formula & space group & system & theory & remark & result \\
\hline
CoVO$_{4}$ & C2/m, no. 12 & Ti substitutional on vanadium, 1 in every 6 substituted & r2SCAN+rVV10 & doubtful: it includes the strain energy of another functional's geometry & energy of substitution -0.5 eV \\
Ag7In3 & C2/m & (100) surface, 14.6 Å film & r2SCAN+D3(BJ)-ATM & - & work function 4.2 eV \\